Q: What does DFT (r2SCAN) give for Ag5Au6Zn (C2/m)?
A: The mean atoms-in-molecules (AIM) charge on Ag is 0.14 e, the mean atoms-in-molecules (AIM) charge on Au is -0.21 e and the mean atoms-in-molecules (AIM) charge on Zn is 0.54 e.

Task: estimate the DFT (r2SCAN) result for IrCo3 (Pm-3m).
Answer: absolute local spin moment on Co including SOC 2.13 Bohr magnetons, absolute local spin moment on Ir including SOC 0.81 Bohr magnetons and total spin moment M_spin with spin–orbit coupling (SOC) 6.92 μB per formula unit

In the lab, Cd2SO6H2 (β, C2/c) shows a density of 4.56 g/cm³.
Task: estimate the DFT (r2SCAN) result for Cd2SO6H2 (P21/c).
Answer: convex hull distance ΔE_hull 0.0 meV per atom, cohesive energy (E_coh) 3.83 eV/atom and volumetric mass density 4.52 g/cm3

Task: estimate the DFT (r2SCAN) result for La4MnOSe6 (P63mc).
Answer: C11 109 GPa, C12 52.0 GPa, C13 42.4 GPa, C33 116 GPa and C44 26.3 GPa

Q: What does DFT (r2SCAN) give for Zr8C3As2N3 (P-3m1)?
A: The imaginary dielectric function ε2 (interband only) at 0.5 eV is 96, the imaginary dielectric function ε2 (interband only) at 0.75 eV is 41, the imaginary dielectric function ε2 (interband only) at 1 eV is 33, the imaginary dielectric function ε2 (interband only) at 1.25 eV is 27, the imaginary dielectric function ε2 (interband only) at 1.5 eV is 30 and the imaginary dielectric function ε2 (interband only) at 2 eV is 15.

Q: What does r2SCAN shifted to the HSE06 gap give for NpPaCoS4 (P-1)?
A: The n∞ is 3.82, the ε_inf is 14.6, the RI at 589 nm is 3.32, the Δn (long-wavelength limit) is 1.292, the refractive-index anisotropy at 589 nm is 0.648 and the optical absorption edge at 1 μm⁻¹ (direct transitions only) is 1.15 eV.

Task: estimate the DFT (r2SCAN) result for ScNb2C2 (C2/c).
Answer: nearest-neighbour bond length d(Nb–C) 2.10 Å and nearest-neighbour bond length d(Sc–C) 2.28 Å

Q: What does hybrid DFT (HSE06) give for MnVP2O8F2 (P-1)?
A: The computed smallest direct band-gap energy Eg,dir is 2.53 eV.

Task: estimate the r2SCAN + SOC result for Al6Ge5 (R-3c).
Answer: ΔSO 0.14 eV, valence-band spin-splitting energy 0.00 meV, coefficient α of the SOC-induced valence-band spin splitting 0.00 eV Å, conduction-band spin splitting 0.00 meV and spin-splitting strength α in the conduction band 0.00 eV Å

Task: estimate the DFT (r2SCAN) result for LaPt2GaGe (P4/nmm).
Answer: imaginary dielectric function ε2 (interband only) at 3 eV 8.3 and imaginary dielectric function ε2 (interband only) at 5 eV 8.6

Task: estimate the DFT (r2SCAN) result for CoCr2C (Pnma).
Answer: ρλ figure of merit along the worst transport axis 63.9 ×10⁻¹⁶ Ω m²

Task: estimate the DFT (r2SCAN) result for RuCd2Ag3O6 (C2/m).
Answer: convex hull distance ΔE_hull 0.0 meV per atom, cohesive energy (E_coh) 3.66 eV/atom and volumetric mass density 7.06 g/cm3